Calculated properties

Within DFT-PBE, Al2Ga3PSb3As (Cm, no. 8) is found to have an enthalpy of mixing ΔH_mix from the Cm end members Ga3Al2PAs4 and Ga3Al2PSb4 of 2.860 meV atom⁻¹.